{"compound": "NiAs-type IrSn", "space_group": "P63/mmc, No. 194", "system": "Ca_Sn center, 6.25% Ca doping", "method": "r²SCAN", "near-Fermi-level density of states (DOS, window half-width ≈ 0.4 eV) [states/eV per atom]": 0.417}
{"compound": "MgZrRuRh", "space_group": "P4mm", "system": "Sn substituting for Mg, 1 in 8", "method": "HSEsol", "near-Fermi-level density of states (DOS, window half-width ≈ 0.4 eV) [states/eV per atom]": 0.300}
{"compound": "As2Te5", "space_group": "C2/m", "system": "neutral Te interstitial, 35-atom cell", "method": "r2SCAN+D3(BJ)", "near-Fermi-level density of states (DOS, window half-width ≈ 0.4 eV) [states/eV per atom]": 0.263}
{"compound": "ordered Hf1.5Ti0.5Pd", "space_group": "P4mm, No. 99", "method": "SOGGA", "near-Fermi-level density of states (DOS, window half-width ≈ 0.4 eV) [states/eV per atom]": 0.713}
{"compound": "intermetallic Ag4In5", "space_group": "C2/m, No. 12", "system": "Pb_In center (10-fold site), 1-in-15 replacement", "method": "GGA-PBEsol", "near-Fermi-level density of states (DOS, window half-width ≈ 0.4 eV) [states/eV per atom]": 0.327}
{"compound": "HfAgZn", "space_group": "P-62m", "system": "neutral Ag-on-Hf antisite, 27-atom cell", "method": "HSE06", "near-Fermi-level density of states (DOS, window half-width ≈ 0.4 eV) [states/eV per atom]": 0.494}
{"compound": "YPtPdIn", "space_group": "F-43m", "system": "Zn substituting for Pt, 1 in 8", "method": "HSE12s", "near-Fermi-level density of states (DOS, window half-width ≈ 0.4 eV) [states/eV per atom]": 0.398}
{"compound": "intermetallic EuAg5", "space_group": "P6/mmm, No. 191", "method": "mBEEF", "near-Fermi-level density of states (DOS, window half-width ≈ 0.4 eV) [states/eV per atom]": 0.971, "spin polarization near the Fermi level [%]": 69.40, "maximum local spin moment [μ_B]": 6.771}
{"compound": "MgPtNiAl", "space_group": "F-43m", "system": "neutral Pt vacancy, 32-atom cell", "method": "HSE06", "near-Fermi-level density of states (DOS, window half-width ≈ 0.4 eV) [states/eV per atom]": 0.333}
{"compound": "intermetallic FeCoPt3Ni4", "space_group": "Cm, No. 8", "method": "HSE06", "near-Fermi-level density of states (DOS, window half-width ≈ 0.4 eV) [states/eV per atom]": 0.302, "spin polarization near the Fermi level [%]": -27.08, "maximum local spin moment [μ_B]": 3.628, "Co2Pt3Ni4–Fe2Pt3Ni4 mixing energy (C2/m endmembers as reference) [meV per atom]": -15.53}
{"compound": "intermetallic MgTiPt6", "space_group": "P4/mmm, No. 123", "system": "neutral V_Mg center, cell size N_atoms = 32", "method": "r2SCAN+SOC", "near-Fermi-level density of states (DOS, window half-width ≈ 0.4 eV) [states/eV per atom]": 0.653}
{"compound": "intermetallic CrAl7", "space_group": "Fm-3m, No. 225", "system": "neutral V_Al center (next to 10 Al and 2 Cr), cell size N_atoms = 32", "method": "AM05", "near-Fermi-level density of states (DOS, window half-width ≈ 0.4 eV) [states/eV per atom]": 0.490, "spin polarization near the Fermi level [%]": 6.69, "maximum local spin moment [μ_B]": 2.946}
{"compound": "iron silicide FeSi", "space_group": "Pm-3m, No. 221", "system": "Ti_Si center, 1-in-16 replacement", "method": "HSE06", "remark": "doubtful: the average over energy may be far from the value at the Fermi level itself, and can even change the other way", "near-Fermi-level density of states (DOS, window half-width ≈ 0.4 eV) [states/eV per atom]": 0.053}
{"compound": "Pt2S3", "space_group": "C2/m", "system": "P substituting for S (site 3 of 3), 1 in 18", "method": "rVV10", "near-Fermi-level density of states (DOS, window half-width ≈ 0.4 eV) [states/eV per atom]": 0.262}
{"compound": "Co3PtCu8Al2", "space_group": "Pm", "method": "GGA-PBEsol", "near-Fermi-level density of states (DOS, window half-width ≈ 0.4 eV) [states/eV per atom]": 0.602, "spin polarization near the Fermi level [%]": -40.02, "maximum local spin moment [μ_B]": 1.668, "Pt2Cu4Al–Co2Cu4Al mixing energy (R3m endmembers as reference) [meV per atom]": 7.331}
{"compound": "scandium zinc nitride Sc4ZnN3", "space_group": "P63/mmc, No. 194", "system": "C_N center (site 2 of 2), 16.7% C doping", "method": "optB88-vdW", "near-Fermi-level density of states (DOS, window half-width ≈ 0.4 eV) [states/eV per atom]": 0.444}